First-principles data

When La2LuYO6 in Pm is calculated with PBEsol, the mean separation ⟨d⟩ between lanthanum and its 7 closest neighbors is 2.507 angstrom and the mean separation ⟨d⟩ between lutetium and its 7 closest neighbors is 2.341 angstrom.
We ran r2SCAN on monoclinic LaYO<sub>3</sub> in C2/m and found that its mean separation ⟨d⟩ between lanthanum and its 7 closest neighbors is 2.487 angstrom.